crystal  system  method  remark  result
amorphous HfO$_2$ with 6.7 OH/nm²  reaction Ru(tmm)(CO)3 → Ru(tmm)(CO)2* + CO (Ru(tmm)(CO)3 = tricarbonyl(trimethylenemethane)ruthenium) at a full inhibitor layer of (dimethylamino)trimethylsilane (bound by SiMe3(NMe2) + H* → SiC3H9* + C2H7N; 2.5 per nm²), less one molecule per cell,, 1.19 nm² cell, gas at 10 Pa  transition-state theory on ωB97M-V//r2SCAN+rVV10  not checked against measurements; an unconfirmed saddle; one patch of a glass that a learned potential made; the top may be a constrained point on the way into the layer; with estimated vibrations  log10 of the site-normalised net rate (s⁻¹) at 350 °C, parallel reactions not considered -8.2
bare (111) face of copper  reaction Ru(C6H6)(chd) → C12H13Ru* + H* (by C-H scission; Ru(C6H6)(chd) = (benzene)(1,3-cyclohexadiene)ruthenium) at a full inhibitor layer of aniline (bound by aniline → C6H6N* + ½ H2; 5.4 per nm²), 1.48 nm² cell, gas at 10 Pa  transition-state theory on rev-vdW-DF2//r2SCAN+rVV10  not checked against measurements; a surface atom is drawn up, over an unknown barrier; from a constrained structure, not a true saddle; the final products' energy is unknown; with estimated vibrations  log10 of the site-normalised net rate (s⁻¹) at 150 °C, parallel reactions not considered -32.7; log10 of the site-normalised net rate (s⁻¹) at 250 °C, parallel reactions not considered -26.5; log10 of the site-normalised net rate (s⁻¹) at 350 °C, parallel reactions not considered -22.3
bare (0001) face of ruthenium  reaction Hf(NMe2)4 → C8H23HfN4* + H* (by C-H scission; Hf(NMe2)4 = tetrakis(dimethylamido)hafnium) at a full inhibitor layer of phenol (bound by phenol → C6H5O* + ½ H2; 2.5 per nm²), less one molecule per cell,, 1.57 nm² cell, gas at 10 Pa  transition-state theory on rev-vdW-DF2//r2SCAN+rVV10  not checked against measurements; an unconfirmed saddle; assumes that the H is carried off; with estimated vibrations  log10 of the site-normalised net rate (s⁻¹) at 150 °C, parallel reactions not considered -1.5; log10 of the site-normalised net rate (s⁻¹) at 250 °C, parallel reactions not considered -2.5; log10 of the site-normalised net rate (s⁻¹) at 350 °C, parallel reactions not considered -3.1
amorphous SiO$_2$ with 4.1 OH/nm²  reaction Ir(MeCp)(chd) → Ir(MeCp)* + chd (Ir(MeCp)(chd) = (1,3-cyclohexadiene)(methylcyclopentadienyl)iridium), 1.45 nm² cell, gas at 10 Pa  transition-state theory on r2SCAN+rVV10  this method missed its lab check on sticking probabilities; one patch of a glass that a learned potential made; the adsorbed product is no minimum; the products lie above the transition state; the slab has a lower form; with estimated vibrations  log10 of the site-normalised net rate (s⁻¹) at 150 °C, parallel reactions not considered -34.5; log10 of the site-normalised net rate (s⁻¹) at 250 °C, parallel reactions not considered -27.1; log10 of the site-normalised net rate (s⁻¹) at 350 °C, parallel reactions not considered -22.1; log10 of the site-normalised net rate (s⁻¹) at 450 °C, parallel reactions not considered -18.5
(110) face of tungsten with a half monolayer of atomic oxygen adsorbed in threefold hollow positions (2×1 periodicity)  reaction MoO2Cl2 → MoO2Cl* + Cl*, 1.13 nm² cell, gas at 10 Pa  transition-state theory on optB88-vdW//r2SCAN+rVV10  r2SCAN+rVV10 missed its lab check on sticking probabilities; a bond of the adsorbed molecule is much longer than in the gas; a lower path may exist; a structure isn't fully relaxed; other bonds change too; the product can fall back, so it assumes a further step that takes 1 s  log10 of the site-normalised net rate (s⁻¹) at 150 °C, parallel reactions not considered 4.0; log10 of the site-normalised net rate (s⁻¹) at 250 °C, parallel reactions not considered 3.6; log10 of the site-normalised net rate (s⁻¹) at 350 °C, parallel reactions not considered 3.1; log10 of the site-normalised net rate (s⁻¹) at 450 °C, parallel reactions not considered 1.8
TiN(111) surface with a full O monolayer at bulk-continuation N sites, one in three O present as O-H  reaction O-[C6H11]* + Ru(EtCp)2 → O-Ru(EtCp)* + [C6H11]EtCp (Ru(EtCp)2 = bis(ethylcyclopentadienyl)ruthenium) at a full inhibitor layer of 3-hexyne (bound by hexyne + H* → C6H11*; 3.1 per nm²), less one molecule per cell,, 1.62 nm² cell, gas at 10 Pa  transition-state theory on optB88-vdW//r2SCAN+rVV10  not checked against measurements; a surface atom is drawn up, over an unknown barrier; from a constrained structure, not a true saddle; other bonds change too; the final products' energy is unknown; with estimated vibrations  log10 of the site-normalised net rate (s⁻¹) at 150 °C, parallel reactions not considered -54.1; log10 of the site-normalised net rate (s⁻¹) at 250 °C, parallel reactions not considered -44.0; log10 of the site-normalised net rate (s⁻¹) at 350 °C, parallel reactions not considered -37.0
bare (110) face of molybdenum  reaction Si(OH)(OtBu)3 → Si(OtBu)3* + OH* (Si(OH)(OtBu)3 = tris(tert-butoxy)(hydroxy)silane) at a full inhibitor layer of aniline (bound by aniline → C6H6N* + ½ H2; 2.6 per nm²), 1.54 nm² cell, gas at 10 Pa  transition-state theory on rev-vdW-DF2//r2SCAN+rVV10  not checked against measurements; a product has no bond to the surface, and might desorb; an unconfirmed saddle; other bonds change too; the inhibitors move aside, over an unknown barrier; with estimated vibrations  log10 of the site-normalised net rate (s⁻¹) at 150 °C, parallel reactions not considered -31.4; log10 of the site-normalised net rate (s⁻¹) at 250 °C, parallel reactions not considered -26.1; log10 of the site-normalised net rate (s⁻¹) at 350 °C, parallel reactions not considered -22.5